Simulation summary

InSbSSe2 (space group P3m1) by PBE0 => theoretical VBM–CBM gap 1.39 eV
Ba₂RuAlO₆ (space group Fm3̄m), +1.5% shear strain between [110] and [001] by DFT-PBEsol (remark: not the ground state) => lowest zone-center optical phonon frequency (negative if imaginary) 133.8 cm^-1